Formula	System	Functional	Remark	Orientationally averaged ε_∞
P42/nmc Hf₀.₅Zr₀.₅O₂ containing 6.25 cation% La, 6.25 cation% Al and compensating vacancies on 3.12% of O sites	stress-free, one quasi-random Hf14Zr14La2Al2O62 cell	r²SCAN	not checked against measurements; the tetragonal cell is distorted, and is tetragonal only on average	4.73
tetragonal (P42/nmc) ZrO2 with La on 18.8% of the cation sites and compensating vacancies on 4.69% of the O sites	stress-free, one quasi-random Zr26La6O61 cell	PBEsol	not checked against measurements; the tetragonal cell is distorted, and is tetragonal only on average; nearer to cubic than to tetragonal	5.36
P21/c HfO₂ co-doped with 6.25% Nb on the cation sublattice and 3.12% N on the anion sublattice	stress-free, one quasi-random Hf30Nb2O62N2 cell	r²SCAN	not checked against measurements	4.76
vacancy-compensated Sc-doped HfO₂ (monoclinic, P21/c) with 6.25% Sc on cation sites and 1.56% vacancies on O sites	stress-free, one quasi-random Hf30Sc2O63 cell	LDA	not checked against measurements	4.94
polar orthorhombic (Pca21) ZrO2 with Y on 3.12% of the cation sites and V on 3.12% of the cation sites	stress-free, one quasi-random Zr30YVO64 cell	HSE06	not checked against measurements	4.70
Mg-doped tetragonal (P42/nmc) HfO₂ with Mg on 3.12% of cation sites and compensating vacancies on 1.56% of O sites	clamped to the polar phase's (111) plane at -3% biaxial strain, in its own lowest orientation, one quasi-random Hf31MgO63 cell	r²SCAN	not checked against measurements; the tetragonal cell is distorted, and is tetragonal only on average	4.51
Y-doped tetragonal (P42/nmc) Hf₀.₅Zr₀.₅O₂ with Y on 6.25% of cation sites and compensating vacancies on 1.56% of O sites	clamped to the polar phase's (111) plane at -1% biaxial strain, in its own lowest orientation, one quasi-random Hf15Zr15Y2O63 cell	r²SCAN	not checked against measurements; the tetragonal cell is distorted, and is tetragonal only on average	4.82
tetragonal P42/nmc Hf₀.₅Zr₀.₅O₂ co-doped with Nb on 12.5% of cation sites and N on 6.25% of anion sites	stress-free, one quasi-random Hf14Zr14Nb4O60N4 cell	LDA	not checked against measurements	5.83